Computed values

[rev-vdW-DF2//r2SCAN+rVV10] otherwise pristine InAs(001)-(2×4)β2, reaction AsH3(g) + Cl* → AsH2* + HCl(g) (exchange with a surface group; the molecule's H atom bonds to the surface group's Cl atom, and the rest of the molecule stays on the surface) at a surface In atom at the trench's edge, with an H-terminated As neighbour, 2.96 nm² supercell (remark: not checked against measurements; the barrier may be largely the molecule's release from another site): activation barrier from the adsorbed state = 1.25 eV, apparent barrier referenced to separated reactants = 0.76 eV, reverse activation barrier measured from the adsorbed final state = 0.75 eV
[r2SCAN+rVV10] otherwise H-passivated Ge(001)-2×1 surface, reaction I* + H* → HI(g) (recombinative desorption) at the two atoms of one dimer (Ge-I and Sn-H), surface cell area 2.56 nm² (remark: this method missed its lab check on barriers): activation energy E_a = 1.60 eV, reverse activation barrier measured from the adsorbed final state = 0.01 eV, energetic span of the reaction path, desorption included (largest rise from any state to a later one) = 2.06 eV
[rev-vdW-DF2//r2SCAN+rVV10] H-Si(110) surface with each top Si atom singly terminated, etch step (*Si)SiF3 + HF(g) + NH3(g) → *SiH + NH3(g) + SiF4(g) (HF breaking the last Si-Si back bond, with NH3 as the proton's relay; once the site has reacted with 2 HF), 1.25 nm² supercell (remark: r2SCAN+rVV10 missed its lab check on barriers): energy barrier from the adsorbed reactants to the transition state = 0.51 eV
[HSE06-D3(BJ)//r2SCAN+rVV10] hydroxylated α-cristobalite SiO2(101) (single silanols, 4.9 OH/nm²), reaction O-Ta(NMe2)2(OH)2* + H2O → O-Ta(NMe2)(OH)3* + HNMe2 (co-reactant's ligand exchange; following O-H* + Ta(NMe2)5 → O-Ta(NMe2)4* + HNMe2 and then O-Ta(NMe2)4* + H2O → O-Ta(NMe2)3(OH)* + HNMe2 and then O-Ta(NMe2)3(OH)* + H2O → O-Ta(NMe2)2(OH)2* + HNMe2; the grafted Ta is bonded to one O and one OH of the surface), 1.63 nm² surface cell (remark: r2SCAN+rVV10 missed its lab check on barriers): E_a (from the adsorbed state) = 0.44 eV, E(TS) − E(separated reactants) = -0.31 eV, E(TS) − E(adsorbed products) = 1.07 eV, overall barrier for reaction and desorption, taken as the largest uphill energy difference from any earlier to any later state = 1.31 eV